DFT results

Within hybrid DFT (HSE06), Sr3Gd4O9 in R3 is found to have a calculated band gap of 4.75 eV.
Within hybrid DFT (HSE06), lithium cyanide in #62 is found to have a calculated band gap of 7.31 eV.
CaNi2(PO4)2 in #15 was studied in r²SCAN+U, where its calculated band gap equals 3.28 eV.
Within hybrid DFT (HSE06), YAgO in #129 is found to have a calculated band gap of 0.00 eV.
FePdO4 in I41md was studied in hybrid DFT (HSE06), where its calculated band gap equals 0.00 eV.
CsLaTeBr2 in #63 was studied in hybrid DFT (HSE06), where its calculated band gap equals 1.79 eV.
potassium chlorosulfate in #62 was studied in hybrid DFT (HSE06), where its calculated band gap equals 6.08 eV.
Within hybrid DFT (HSE06), Ca3UZr2P6 in C2/m is found to have a calculated band gap of 0.00 eV.
Within r²SCAN+U, Mg2ZnMnO4 in I-42m is found to have a calculated band gap of 1.76 eV.
HfNiSi in #62 was studied in hybrid DFT (HSE06), where its calculated band gap equals 0.00 eV.
Fe2PtO6 in Pnnm was studied in hybrid DFT (HSE06), where its calculated band gap equals 0.58 eV.
Within hybrid DFT (HSE06), BaZnMnF6 in #149 is found to have a calculated band gap of 4.75 eV.